Computed values

[r2SCAN+rVV10] orthorhombic Mn2Zn5Ga [Pbam, #55]: volume per atom = 13.6 Å^3/atom
[HISS] D022-type trinickel aluminide (remark: doubtful: it relaxed to a cell whose proportions differ from the given one's by over 8%): ΘD (elastic) = 436.4 K; vs observed: Ni3Al (Pm-3m): Debye temperature = 462 K (from elastic constants, from measured elastic moduli)